Calculated properties

Crystal & Case & Method & Remark & Quadrupole coupling C_Q of ¹⁷O [MHz] \\
\hline
non-crystalline In–Ga–Zn oxide with [In]:[Ga]:[Zn] = 4:1:1 & O atom (bonded to 2 In and 1 Ga; 1.87 Å from the defect) at interstitial H (charge +1; as a hydroxyl; nearest metals In at 2.3 Å, In at 2.6 Å, Zn at 2.6 Å, In at 2.6 Å and In at 2.8 Å) & LAK on r²SCAN geometries & such values missed their lab check; a learned potential made the glass & 4.03 \\